First-principles data

layer of wurtzite-phase GaN 20 micrometres thick containing 4 × 10¹⁵ dopants per cubic centimetre
functional: DFT (PBEsol)
formation energy relative to the binaries: 0.0 meV/atom

InSb at +0.4% strain
functional: DFT (PBEsol)
formation energy relative to the binaries: 0.0 meV/atom

0.6 µm of Al3GaAs4, doped to 1e15 cm⁻³
functional: DFT (PBEsol)
formation energy relative to the binaries: 3.2 meV/atom

layer of wurtzite-phase AlGaN₂ 20 micrometres thick containing 3.7 × 10¹⁵ dopants per cubic centimetre
functional: DFT (PBEsol)
formation energy relative to the binaries: 7.9 meV/atom

layer of wurtzite-phase SiC 20 micrometres thick containing 3 × 10¹⁵ dopants per cubic centimetre
functional: DFT (PBEsol)
formation energy relative to the binaries: 0.6 meV/atom

InAs
functional: DFT (PBEsol)
formation energy relative to the binaries: 0.0 meV/atom

GaInAs₂ strained by +1%
functional: DFT (PBEsol)
formation energy relative to the binaries: 20.0 meV/atom

GaIn₃As₃P strained by −1%
functional: DFT (PBEsol)
formation energy relative to the binaries: 33.9 meV/atom

layer of wurtzite-phase Al₂GaInN₄ 7 micrometres thick containing 2 × 10¹⁵ dopants per cubic centimetre
functional: DFT (PBEsol)
formation energy relative to the binaries: 67.5 meV/atom

Ga₃InAs₄ strained by +1.7%
functional: DFT (PBEsol)
formation energy relative to the binaries: 17.3 meV/atom

6 µm of 3C-C, doped to 4e15 cm⁻³
functional: DFT (PBEsol)
formation energy relative to the binaries: 0.0 meV/atom

layer of wurtzite-phase BN 9 micrometres thick containing 2 × 10¹⁵ dopants per cubic centimetre
functional: DFT (PBEsol)
formation energy relative to the binaries: 16.4 meV/atom

layer of wurtzite-phase AlGa₃N₄ 20 micrometres thick containing 3.7 × 10¹⁵ dopants per cubic centimetre
functional: DFT (PBEsol)
formation energy relative to the binaries: 4.1 meV/atom

GaIn3Sb4 at −0.7% strain
functional: DFT (PBEsol)
formation energy relative to the binaries: 10.3 meV/atom

GaInAsSb at −2% strain
functional: DFT (PBEsol)
formation energy relative to the binaries: 62.0 meV/atom

1.1 µm of Al3InP4, doped to 1e15 cm⁻³
functional: DFT (PBEsol)
formation energy relative to the binaries: 8.6 meV/atom